Crystal	Symmetry	System	Theory	Remark	Result
gas-phase dissociation SnH2(NHMe2)⁺ → SnH(NHMe2) + H⁺	-	-	ωB97M-V//ωB97X-D3(BJ)	not checked against measurements	energy change on dissociation at 0 K 9.16 eV
monoclinic HfO2	P21/c	P on O's site, threefold O site, charge +5, P relaxed off the site, like an interstitial beside a vacancy	r²SCAN	-	minimum phosphorus–oxygen separation within the combined coordination environment of P and its starting site 1.57 Å; stretching constant k(P–O) for the nearest O among atoms neighboring P or its starting site 28.6 eV/Å²; distance r(P–O) to the 2nd nearest of the O atoms adjacent to P or to its site before relaxation 1.58 Å; k_stretch(P–O) for the 2nd nearest O neighbouring P or its starting site 26.9 eV/Å²; d(P–O) for the 3rd closest O neighboring P or its starting site 1.62 Å; P–O stretching force constant for the 3rd nearest O among the neighbors of P and of its initial site 20.7 eV/Å²
W native oxide, modeled as a-WO3 with 4.1 OH/nm²	-	reaction OH* + Hacac → acac* + H2O (Hacac = acetylacetone (enol)), A = 1.46 nm², P = 10 Pa	transition-state theory on optB88-vdW//r²SCAN+rVV10	r2SCAN+rVV10 missed its lab check on sticking probabilities; one patch of a glass that a learned potential made; other bonds change too; with estimated vibrations	log10 of the back-reaction rate constant in s⁻¹ at 250 °C 10.1
isolated neutral Te–Ta atom pair	-	screened-to-unscreened ratio of the internuclear potential, for the lowest state found	scalar-relativistic r²SCAN	not checked against measurements	φ(r = 0.4 Å) 0.0606; φ(r = 0.45 Å) 0.0470; φ(r = 0.5 Å) 0.0372; φ(r = 0.6 Å) 0.0243; φ(r = 0.7 Å) 0.0162; φ(r = 0.8 Å) 0.0109